DFT results

Within DFT (r2SCAN), triclinic Ca₃Ga₂Te₂O₁₂ (P1) is found to have a magnetic moment of 0.00 μB/atom. Within DFT (r2SCAN), orthorhombic SiSe₂ (silicon diselenide) (Pna2₁) is found to have a magnetic moment of 0.00 μB/atom. Within DFT (r2SCAN), tetragonal VFePt₂ (P4/mmm) is found to have a magnetic moment of 0.24 μB/atom. Within r2SCAN+rVV10, tetragonal ZnInGaSnAs₂P₂ (P4̄2₁m) is found to have a magnetic moment of 0.00 μB/atom. Within DFT (r2SCAN), cubic LaPd₃O₄ (Pm3̄n) is found to have a magnetic moment of 0.00 μB/atom. orthorhombic Au₂TlP₂ (Cmcm) was studied in DFT (r2SCAN), where its magnetic moment equals 0.00 μB/atom. tetragonal CsNi₂₅Sn₅Te₁₀ (P4/mmm) was studied in r2SCAN+rVV10 (remark: the magnetic order is undecided), where its magnetic moment equals 0.06 μB/atom. Within DFT (r2SCAN), cubic Co₁₆Al₁₅B (Fm3̄m) is found to have a magnetic moment of 0.00 μB/atom. Within hybrid DFT (HSE06), Ca5Mg4V6O24 (C2) is found to have a magnetic moment of 0.00 μB/atom. triclinic CaSc₈SiS₁₀ (P1̄) was studied in DFT (r2SCAN), where its magnetic moment equals 0.00 μB/atom. Within r2SCAN+rVV10, tetragonal Ba₄As₂Te (I4̄2d) is found to have a magnetic moment of 0.00 μB/atom. Within SCAN, tetragonal Sc₂Al₂S₂F₇ (I4/mmm) is found to have a magnetic moment of 0.00 μB/atom. Within DFT (r2SCAN), TiSn3Ge4O12 (P-1) is found to have a magnetic moment of 0.00 μB/atom. Within r2SCANh, triclinic SnSb₃₂O₄₇ (P1) is found to have a magnetic moment of 0.00 μB/atom. rhombohedral BiMgAsIBr (R3m) was studied in HSE06+D3, where its magnetic moment equals 0.00 μB/atom. tetragonal MgZnSnO₄ (P4₁22) was studied in DFT (r2SCAN), where its magnetic moment equals 0.00 μB/atom. Within DFT (r2SCAN), rhombohedral Ti₂CBi₂ (R3̄m) is found to have a magnetic moment of 0.00 μB/atom. rhombohedral Hg₃CdSn₄(BO₃)₈ (R3̄) was studied in r2SCAN+rVV10, where its magnetic moment equals 0.00 μB/atom. Within r2SCAN+rVV10, monoclinic Bi₁₆MoSb₁₅Te₄₈ (Cm) (remark: the magnetic order is undecided) is found to have a magnetic moment of 0.04 μB/atom. Within DFT (r2SCAN), orthorhombic CaYGe₂ (Cmcm) is found to have a magnetic moment of 0.00 μB/atom. trigonal Li₄CaO (P3m1) was studied in DFT (r2SCAN), where its magnetic moment equals 0.00 μB/atom. orthorhombic Li₆Ba₈Mg₂NF₂₃ (Imm2) was studied in DFT (r2SCAN), where its magnetic moment equals 0.00 μB/atom. Within r2SCAN+rVV10, monoclinic K₂MgSiS₄ (C2) is found to have a magnetic moment of 0.00 μB/atom. Within r2SCAN+U, monoclinic Ge₂MoO₆ (C2/c) is found to have a magnetic moment of 0.22 μB/atom. Within DFT (r2SCAN), tetragonal PtCuZn₂ (I4/mmm) is found to have a magnetic moment of 0.00 μB/atom. Within DFT (r2SCAN), rhombohedral Be₃BN₃ (R3m) is found to have a magnetic moment of 0.00 μB/atom. TlBa4In3O10 (Pma2) was studied in DFT (r2SCAN), where its magnetic moment equals 0.00 μB/atom. Within DFT (r2SCAN), hexagonal TiMnSn₄ (P6₂22) is found to have a magnetic moment of 0.50 μB/atom. Within hybrid DFT (HSE06), tetragonal V₅O₈(PO₄)₃ (P4/n) is found to have a magnetic moment of 0.00 μB/atom. Within r2SCAN0, Ba16InZr3O24 (P1) (remark: the magnetic order is undecided) is found to have a magnetic moment of 0.02 μB/atom. monoclinic BaNb₃Te₃ (P2₁/m) was studied in r2SCAN+rVV10 (remark: the magnetic order is undecided), where its magnetic moment equals 0.00 μB/atom. Within DFT (r2SCAN), trigonal Cd(OH)Br (cadmium hydroxybromide) (P3̄m1) is found to have a magnetic moment of 0.00 μB/atom.